DFT results

the Al-terminated θ-CuAl2(110) / 3 atomic planes of Ta-terminated rock-salt TaN(111) / Al-terminated θ-CuAl2(110) junction, listed from the bottom up, matched at 3:7:3 surface cells, strained by up to 2.1%, each crystal's close-packed rows turned from the last one's by 17° then 17° | r2SCAN meta-GGA (remark: this method missed its lab check; an idealized interface; a layer is distorted or partly rebuilt) | work of adhesion between the TaN and the upper CuAl<sub>2</sub> 3.18 J m-2
the C11b MoSi2(110) / 4 atomic planes of hcp Ru(0001) / C11b MoSi2(110) junction, listed from the bottom up, matched at 1:3:1 surface cells, strained by up to 2.4%, close-packed rows parallel | r2SCAN meta-GGA (remark: this method missed its lab check; an idealized interface) | W<sub>a</sub>(Ru/top MoSi<sub>2</sub>) 4.55 J m-2
Al-terminated θ-CuAl2(110) / 4 atomic planes of hcp Ti(0001) / Al-terminated θ-CuAl2(110) junction, bottom-up layer order, 1:3:1 surface-cell ratio, up to 3.7% applied strain, close-packed rows parallel | RPBE (remark: the same calculation in r2SCAN missed its lab check; an idealized interface) | W<sub>a</sub>(Ti/top CuAl<sub>2</sub>) 2.93 J m-2
bcc Mo(110) / FeB-type TiSi(010) junction, from bottom to top, interface supercell of 14:3 surface cells, strain no more than 1.6%, close-packed rows 1° off those of the crystal before | DFT (PBEsol) (remark: the same calculation in r2SCAN missed its lab check; an idealized interface; a lower structure may exist) | W<sub>a</sub> for TiSi over Mo 4.03 J m-2
MnP-type NiSi(010) / 7 atomic planes of N-terminated rock-salt TiN(111) / bcc Mo(110) junction, bottom-up layer order, 5:19:20 surface-cell ratio, up to 3% applied strain, close-packed rows parallel | r2SCAN meta-GGA (remark: this method missed its lab check; an idealized interface; a lower structure may exist) | work of adhesion (between the lower NiSi and the TiN) 2.55 J/m² | interfacial adhesion energy of the top Mo on TiN 4.80 J m-2
fcc Cu(111) / Nb-terminated A15 Nb3Al(001) junction, from bottom to top, interface supercell of 15:3 surface cells, strain no more than 1.7%, close-packed rows 16° off those of the crystal before | RPBE (remark: the same calculation in r2SCAN missed its lab check; an idealized interface) | W<sub>a</sub> for Nb<sub>3</sub>Al over Cu 2.66 J m-2
the hcp Ru(0001) / L12 Ni3Si(111) junction, listed from the bottom up, matched at 13:4 surface cells, strained by up to 0.2%, each crystal's close-packed rows turned from the last one's by 14° | RPBE (remark: the same calculation in r2SCAN missed its lab check; an idealized interface) | W<sub>a</sub> for Ni<sub>3</sub>Si over Ru 3.23 J m-2
Mo(110) under a methylated silica monolayer that faces it with 4 hydroxyl groups per Si8O12 cell, low-k dielectric model | rev-vdW-DF2 (remark: not checked against measurements; an idealized interface) | work of adhesion 0.329 J m-2